Calculated properties

Task: estimate the HSE06 hybrid DFT result for CsCrF6 [R-3].
Answer: computed min. direct gap 2.83 eV